Computed values

GGA-PBE gives RbMnSb (No. 129) a net magnetic moment of 0.0 μB/atom.
GGA-PBE predicts that CoNi2Cu (No. 99) has a volume of 11 Å³/atom.
GGA-PBE predicts that TiPtTe4 (No. 10) (remark: doubtful: it includes the strain energy of another functional's geometry) has a formation energy of -0.4 eV/atom.
r²SCAN predicts that a two-dimensional (2D) nanosheet of CoCl2 (cobalt chloride) (uniaxial Δa/a_0 = +4%, with a the shortest lattice vector) has an electron affinity of 5.4 eV.
HSE06@PBE gives wurtzite gallium nitride (ε_biax = +3.6% in the (0001) plane) a calculated band gap of 2.4 eV. When unstrained GaN (P63mc) is measured, the band gap is 3.4 eV (bulk).
GGA-PBEsol predicts that TaTiMo2 (No. 35) has a lowest optical phonon at the zone centre (negative if imaginary) of 90.30 cm⁻¹.
HSE06@PBE gives PbHf2SiO8 (No. 3) a calculated smallest direct gap of 3.588 eV.
GGA-PBEsol gives AlWCo6 (No. 123) (remark: doubtful: it includes the strain energy of another functional's geometry) a formation energy of -0.2 eV/atom.
HSE06@PBE gives corundum-type Mg4Ta2O9 (under biaxial strain of +3% in the (11-20) plane, other dimensions fixed) a calculated band gap of 6.1 eV.
PET-MAD-S 1.6 (machine-learned potential) gives ordered In0.4Ga0.4Al0.2As (No. 160) a volume of 25 Å³/atom.
PET-OMAD-S (machine-learned potential) gives NbAs (niobium arsenide) (No. 109) a shear modulus (Hill average) of 75.13 GPa, a Young's modulus (Hill average) of 194.0 GPa, an elastic constant C11 of 242.4 GPa, an elastic constant C12 of 147.4 GPa, an elastic constant C13 of 109.9 GPa and an elastic constant C33 of 195.8 GPa.
GGA-PBEsol predicts that TaNbC2 (Cm) (-1% uniaxial strain along [001]) has a lattice constant a of 16.35 Å, a lattice constant b of 3.150 Å, a lattice constant c of 5.387 Å, a density of 11.32 g/cm³, a mean distance to the nearest neighbour of 2.207 Å and a shortest distance from C to its first shell of neighbours of 2.200 Å.
GFN1-xTB (tight binding) gives GeSi2 (Cm) a volume of 24 Å³/atom.
GW (G₀W₀@LDA) predicts that CaMgAsBr (No. 25) (1 GPa) has a calculated smallest direct gap of 2.060 eV.
GGA-PBE predicts that InAl5Sb6 (P31m) (+2.4% biaxial strain in the (10-10) plane, other dimensions held) has a mean distance to the nearest neighbour of 2.743 Å, a shortest distance from Al to its first shell of neighbours of 2.712 Å and a longest distance from Al to its first shell of neighbours of 2.770 Å.
PET-MAD-S 1.6 (machine-learned potential) predicts that ordered CuIn0.5Al0.5O2 (No. 12) (ε = +1.6% along [010], all other strain components zero) has an energy relative to the unstrained cell of 1.920 meV/atom and a uniaxial stress, positive in tension of 3.269 GPa.